| Formula | Case | Method | Remark | Gain of s electrons in the atom's sphere (relative to the same atom without the defect) |
|---|---|---|---|---|
| a-InGaZnO4 obtained at a quenching rate of 270 K ps⁻¹ | Ga atom (with a share of the trapped electrons; neighbours O at 1.90, 1.95 and 1.95 Å; nearest metal In at 2.92 Å; 1.5 Å from the defect) at an O vacancy (charge 0; the missing O was bonded to 1 In, 1 Ga and 2 Zn; nearest metals Ga at 1.5 Å, In at 1.9 Å, Zn at 2.2 Å, Zn at 2.5 Å and In at 3.5 Å) | DFT (r2SCAN) | a learned potential made the glass | 0.10 |